| crystal | space group | case | method | remark | result | observed |
|---|---|---|---|---|---|---|
| LaSb3O8 | Cm | - | MACE-MPA-0 (machine-learned potential) | without LO-TO splitting | highest phonon wavenumber at q = 0 (without LO–TO splitting) 777 cm-1 | - |
| TiTaVSi6 | P2 | -1% biaxial strain in the (001) plane | AM05 | - | cell volume per atom 13 Å^3/atom | - |
| Al3B2As3Sb2 | R3m | at 4 GPa | r²SCAN | - | density of states within about 0.2 eV of the Fermi energy 0.052 states/eV per atom | - |
| ordered Ta0.5Nb0.5N | C2 | -3.6% uniaxial strain along [100] | PBE0@PBE | doubtful: the step to a band edge, which was taken from another method's bands, may not hold here | theoretical band gap 1.7 eV | - |
| Hg3Se2Te | Imm2 | - | Stillinger-Weber (force field) | without LO-TO splitting | highest phonon wavenumber at q = 0 (without LO–TO splitting) 211 cm-1 | - |
| antifluorite Mg2Ge | Fm-3m | - | PBE | - | cell volume per atom 22 Å^3/atom | - |
| MgAl3 | Cmmm | +1.5% biaxial strain in the (001) plane | PBEsol | - | lowest Γ-point phonon frequency excluding acoustic modes (imaginary reported as negative) 98.32 cm-1 | - |
| WVC2 | Pmm2 | +3% biaxial strain in the (001) plane, other dimensions held | MACE-MPA-0 (machine-learned potential) | - | strain energy per atom 48.87 meV atom⁻¹; direction-averaged in-plane stress σip (positive for tension) 24.71 GPa | - |
| 4H-silicon carbide | - | - | PBE | - | theoretical min. direct gap 3.333 eV | SiC (cubic, F-43m): smallest direct gap 6.0 eV (300 K) |
| ordered W0.5Mo0.5SSe | P3m1 | -1.2% biaxial strain in the (0001) plane | GLLB-SC | doubtful: the gap is so narrow that the bands may be inverted | direction-averaged hole mass mh (harmonic mean) 0.783 m_0 | - |
| LiMoSe2 | R-3m | - | r²SCAN | - | cell volume per atom 18 Å^3/atom | - |
| AgZn | P4/mmm | - | PBE | - | density of states within about 0.2 eV of the Fermi energy 0.253 states/eV per atom; mean carrier speed at the Fermi energy 14.12 10⁵ m/s | - |
| SiSn | Imm2 | - | SevenNet-0 (machine-learned potential) | - | bulk modulus B 54 GPa | - |
| AlB2N2P | Imm2 | -3.6% biaxial strain in the (001) plane, other dimensions held | SevenNet-l3i5 (machine-learned potential) | - | strain energy per atom 26.87 meV atom⁻¹; direction-averaged in-plane stress σip (positive for tension) -9.463 GPa | - |
| Mg2SiO4 | P-3m1 | started as P-3m1 | PBEsol | - | energy relative to the Pnma phase 60.55 meV atom⁻¹ | - |
| C54 titanium disilicide | Fddd | at 16 GPa | PBEsol | - | distance from Si to its farthest first-shell neighbor 2.679 Å; ΔV/V -8.356 % | - |
| ordered ZnSe0.5Te0.5 | P3m1 | +3% shear strain between [1-100] and [0001] | PBEsol | - | strain energy per atom 1.464 meV atom⁻¹; τ_shear 0.617 GPa | - |
| scandium aluminate (ScAlO3) | Cm | -2.4% uniaxial strain along [100], other dimensions held | rigid-ion Morse (force field) | - | strain energy per atom 4.468 meV atom⁻¹; uniaxial tensile stress (negative in compression) -5.774 GPa | - |
| NbTa2C2Si | P-3m1 | on the lattice of ZrTa2C2Si | PBEsol | - | mean nearest-neighbour distance 2.288 Å; ⟨d⟩ from the Nb site to its 6 NNs 2.269 Å | - |
| gadolinium scandate (GdScO3) | Pnma | +3% uniaxial strain along [100] | MS2 | - | average electron effective mass 3.28 m_0 | - |
| CoNiAl2 | P4/mmm | at 1.5 GPa | PBE | - | cell volume per atom 12 Å^3/atom | - |
| disilicon dinitride oxide (Si2N2O) | Cmc2_1 | +2.4% uniaxial strain along [100] | GLLB-SC | - | direction-averaged hole mass mh (harmonic mean) 2.416 m_0 | - |
| CsAlSeTe | Fmmm | +3% uniaxial strain along [010] | PBE | - | strain energy per atom 1.420 meV atom⁻¹; uniaxial tensile stress (negative in compression) 0.425 GPa | - |
| cubic SrTiO3 | Pm-3m | -1% uniaxial strain along [110] | PBEsol | - | lowest Γ-point phonon frequency excluding acoustic modes (imaginary reported as negative) -95.15 cm-1 | - |